NbSiCSn (P3m1) by GGA-PBEsol → computed E$_{gap}$ 0.0 eV
Ba$_2$Ag$_2$CSe (#187), at 0.5 GPa by GGA-PBEsol → computed E$_{gap}$ 0.0 eV
In$_2$Al$_2$PBi$_3$ (#25), +1.5% shear strain between [001] and [100] by PBE0 → computed E$_{gap}$ 0.0 eV
AuAlPBr (#160) by PBE+D3(BJ) → computed E$_{gap}$ 0.0 eV